With HSE06, we obtain for a H interstitial defect paired with Au on a lattice site (H(i)–Au(Si)) in diamond cubic elemental silicon (No. 227) (charge -1, spin 1/2, about C1 symmetry, nucleus: Si with 4 Si at 2.36 to 2.37 Å, 7.72 Å from the atom with the most spin) (remark: the isotropic part lacks core polarization) an isotropic hyperfine constant a(²⁹Si) of -25.4 MHz and an anisotropic ²⁹Si hyperfine constant b (A∥ = a + 2b) of -4.16 MHz.
Calculations on the reaction [C4H9S]* + HfCp(NMe2)3 → NMe2* + [C4H9S]Hf(C5H5)(NMe2)2* (HfCp(NMe2)3 = (cyclopentadienyl)tris(dimethylamido)hafnium) at a full inhibitor layer of diethyl sulfide (bound by Et2S → C4H9S* + ½ H2; 2.7 per nm²) on bare Cu(111) slab (at a gas pressure of 10 Pa, in a 1.48 nm² simulation cell) with transition-state theory on optB88-vdW//r²SCAN+rVV10 (remark: not checked against measurements; an unconfirmed saddle; the product can fall back, so it assumes a further step that takes 1 s; with estimated vibrations) yield a log10(r_net / s⁻¹) per site at 150 °C, competing reactions neglected of -23.8, a log10(r_net / s⁻¹) per site at 250 °C, competing reactions neglected of -22.3 and a log10(r_net / s⁻¹) per site at 350 °C, competing reactions neglected of -21.1.
With HSE06 on r²SCAN geometries, we obtain for an O atom (bonded to 3 Ga; 2.92 Å from the defect) at interstitial H (charge +1; as a hydroxyl; nearest metals Ga at 2.3 Å, Ga at 2.3 Å, Ga at 2.8 Å, Ga at 2.8 Å and Ga at 3.2 Å) in a-Ga2O3 (remark: such values missed their lab check; a learned potential made the glass) a ¹⁷O quadrupole coupling C_Q (eQV_zz/h) of 4.00 MHz.
Calculations on In_5 cluster on the clean α-Al2O3(0001) surface (before reaction with the surface) with r²SCAN+rVV10 (remark: this method missed its lab check; the flat form isn't level) yield an energy of the heaped or upright form less the flat-lying form of 0.53 eV.